Computed values

At the PBEsol + Boltzmann transport with a constant relaxation time level, 9R elemental lithium in R-3m (r2SCAN structure) (remark: the same calculation in r2SCAN missed its lab check on Hall coefficients for a constant mean free path) shows an ordinary low-field Hall coefficient RH for B ∥ a at 295 K (negative for electrons) of -1.33 ×10⁻¹⁰ m³/C, an ordinary Hall coefficient R0 in the low-field limit (T = 295 K, H ∥ c, negative for electrons) of -1.17 ×10⁻¹⁰ m³/C and an ordinary RH at 295 K (low-field limit, directional average, negative if electron-like) of -1.27 ×10⁻¹⁰ m³/C.
At the ωB97M-V/SMD//B3LYP-D4 level, the third transition state in the aqueous cleavage of the Si-N bond of Si(NH2)2F-NHSiH3 (a cluster model of silicon nitride) by water (helped by acetic acid) (3 further explicit waters, etchant at 1 mol/L, associative path; at this point: H transfer) shows a Wiberg index of the scissile Si–N bond to the leaving group of 0.61, an IAO charge on the central Si atom of 1.83 e and an IAO charge on the leaving N of -1.06 e.
At the r2SCAN level, a water interstitial (H2O or 2 OH) in amorphous In-Ga-Zn oxide of atomic ratio In:Ga:Zn = 3:2:1 (at a site beside a void where it rests at charge 0 as two hydroxyls, with O bonded to Ga at 1.96 Å, In at 2.11 Å, and O bonded to Ga at 2.01 Å, Zn at 2.15 Å, In at 2.28 Å) (remark: a learned potential made the glass; not checked against measurements, and a related check on crystals missed; one site in one model) shows an energy of the dissociated state (two OH groups) relative to the molecular state of -0.85 eV.
At the HSE06 level, a Si vacancy defect in 4H-carborundum (on the quasi-cubic site of Si, net spin 3 μB at charge -1 and 2 μB at charge -2, in a metastable form at charge -1) (remark: such barriers missed their lab check, and real ones can be far lower) shows a Marcus barrier height for electron trapping at the defect with charge -1 of 0.14 eV.
At the r2SCAN level, an In atom (bonded to 6 O; 2.71 Å from the defect) at interstitial H (charge -1; as a hydroxyl; nearest metals Ga at 2.2 Å, Zn at 2.4 Å, In at 2.7 Å, Ga at 2.8 Å and Zn at 2.9 Å) in amorphous InGaZnO4 of low density (5.53 g/cm³) (remark: such values missed their lab check, which had only other elements; a learned potential made the glass; metals trap two of the electrons, and in HSE06 such forms are almost never as stable as charge +1; includes a lasting rearrangement of the glass) shows a ¹¹⁵In C_Q of -203 MHz and a ηQ of 0.67.
According to ωB97M(2)//PBE0-D3(BJ), the gas-phase reaction Ga(OtBu)3 + NH3 → Ga(NH2)(OtBu)2 + tBuOH (remark: not checked against measurements) has a molar enthalpy of reaction, Δ_rH_m, at 298 K of 29.9 kJ/mol.
At the r2SCAN+rVV10//rev-vdW-DF2 level, SiClCH3* dissociation to SiCH3* + Cl* over the Ru/Si-terminated CsCl-type RuSi(110) slab (remark: not checked against measurements) shows a reaction energy with each species adsorbed separately of 0.44 eV.
According to rev-vdW-DF2//r2SCAN+rVV10, an inhibitor layer of CF3COOH (bound by CF3COOH → C2O2F3* + ½ H2) on pristine TiN(100) (1.78 nm² cell) (remark: r2SCAN+rVV10 missed its lab check on layers' densities and losses) has a coverage-dependent reaction energy per added molecule (0 to 0.6 molecules per nm²) of -2.46 eV, a coverage-dependent reaction energy per added molecule (0.6 to 1.1 molecules per nm²) of -2.43 eV, a coverage-dependent reaction energy per added molecule (1.1 to 1.7 molecules per nm²) of -2.32 eV, a coverage-dependent reaction energy per added molecule (1.7 to 2.2 molecules per nm²) of -2.42 eV, a coverage-dependent reaction energy per added molecule (2.2 to 3.4 molecules per nm²) of -2.32 eV and a coverage-dependent reaction energy per added molecule (3.4 to 3.9 molecules per nm²) of -2.17 eV.
At the RPBE level, the bcc Mo(110) / 7.1 N atoms per nm² / bcc Mo(110) junction (listed from the bottom up, close-packed rows parallel) (remark: the same calculation in r2SCAN missed its lab check; an idealized interface) shows a work of separation at the weakest cut of 3.30 J m-2.
At the HSE06 level, Hf0.5Zr0.5O2:Ga,Sc (P21/c monoclinic), Ga on 6.25% and Sc on 6.25% of cation sites, compensating vacancies on 3.12% of O sites (stress-free, one quasi-random Hf14Zr14Ga2Sc2O62 cell) (remark: not checked against measurements) shows a calculated band gap Eg (counting any defect levels) of 5.32 eV.
According to HSE06, wurtzite AlN with Lu on 50% of the cation sites (stress-free, one quasi-random Al24Lu24N48 cell) has a basal-plane static dielectric constant at fixed strain of 10.08 and a κ33 (static, fixed strain) of 14.17.
According to PBEsol, a B1-MgO/B1-BeO (110) superlattice (3 and 1 cation planes in turn, stress-free, space group Pm) (remark: not checked against measurements) has a calculated band gap Eg of 4.63 eV.
At the transition-state theory on r2SCAN+rVV10 level, MoCl5 adsorbed on a full inhibitor layer of acetic acid (bound by AcOH → C2H3O2* + ½ H2; 6.7 per nm²), less one molecule per cell, on bare Cu(111) (1.48 nm² cell, gas at 10 Pa) (remark: not checked against measurements; it binds more strongly between the inhibitors; the adsorbed precursor is ionized, so this holds only at about one per cell; with estimated vibrations) shows a log10(equilibrium coverage) of the molecularly adsorbed species at 400 °C, as a fraction of sites and with reactions neglected of -2.3.
According to r2SCAN, a H–Si defect pair (H_i–Si_Ga) in monoclinic gallium sesquioxide (charge 0, at a 4-fold site of Ga, C1 symmetry, atom: the defect's Si, with 1 H and 4 O as neighbours) has a largest eigenvalue of the on-site force-constant matrix (all other atoms held fixed) of 35.8 eV/Å², an on-site force constant along the intermediate principal axis (all other atoms fixed) of 32.9 eV/Å² and a self-force constant along the softest principal axis with the rest of the lattice frozen of 29.6 eV/Å².
At the r2SCAN with HSE06 band edges level, C on Zr's site in monoclinic ZrO2 in P21/c (in the growth that favours it most, with chemical potentials relative to the elements of -1.89 eV for C and -9.04 eV for Zr) (remark: not checked against measurements) shows a formation energy at the VBM for charge state 0 of 1.94 eV, a formation energy at the VBM for charge state -1 of 6.36 eV, a formation energy at the VBM for charge state -2 of 10.87 eV and a defect formation energy at mid-gap of 1.94 eV.
According to transition-state theory on optB88-vdW//r2SCAN+rVV10, the reaction MoCl5 → MoCl4* + Cl* at a full inhibitor layer of trimethoxy(propyl)silane (bound by Si(nPr)(OMe)3 → SiC6H15O3* + ½ H2; 1.9 per nm²) on clean Ru(0001) surface (1.57 nm² cell, gas at 10 Pa) (remark: not checked against measurements; an unconfirmed saddle; the inhibitors move aside, over an unknown barrier; with estimated vibrations) has a log10 of the back-reaction rate constant in s⁻¹ at 400 °C of 12.5.